Simulation summary

Task: estimate the r2SCAN result for B impurity in strained Si(001) under H (ε = +3%, Δμ_H = −0.13 eV).
Answer: surface energy σ 0.420 J m⁻², chemical potential at which the surface clears -1.07 eV and separation from the nearest phase boundary 0.077 eV

Q: What does rev-vdW-DF2 give for B2 S1 Se1 (Cm)?
A: The mean atomic volume is 15.0 Å^3/atom.

Q: What does VASP (PBE, one k-point) give for O–Ge in 2 µm of silicon, doped to 5e15 cm⁻³?
A: The first level above the valence band edge is 0.694 eV, the trap depth E<sub>c</sub> − E<sub>t</sub> of the last level is 0.461 eV and the log₁₀ of the dark current density J<sub>dark</sub> is -16.4 A/cm².

Q: What does r²SCAN+rVV10 give for alpha-TiPt?
A: The magnetic moment per atom is 0.00 μB per atom.

Task: estimate the r2SCAN result for NiCu2Al4 (R-3m).
Answer: calculated bandgap energy 0.00 eV

Task: estimate the r²SCAN+rVV10 result for Nb5 S2 Te2 (C2/m).
Answer: magnetic moment per atom 0.00 μB per atom

Task: estimate the LDA result for Na<sub>5</sub>C<sub>2</sub>H<sub>3</sub>Cl<sub>5</sub> (P2/m).
Answer: theoretical density 2.23 g/cm^3

Q: What does our DFT code (r²SCAN) give for the AlGaAs<sub>2</sub>/GaAs heterostructure with a cation-first interface and +1% strain in GaAs (remark: positive if it keeps its carrier in the second material)?
A: The valence band offset (VBO) is 0.237 eV and the conduction band edge discontinuity at the interface is 0.324 eV.

Task: estimate the r2SCAN result for Ra5Sc4O11 (Cmce).
Answer: heat of formation -3.25 eV atom⁻¹

Q: What does r2SCAN give for Ac1 O6 U1 Y1 (P3m1)?
A: The heat of formation is -3.65 eV atom⁻¹.

Task: estimate the HSE06 result for Cs1 S2 Sc1 (R-3m).
Answer: calculated direct band gap 3.46 eV

Task: estimate the r2SCAN result for CeEuRu6B4 (Pmmm).
Answer: mean atomic volume 13.2 Å^3/atom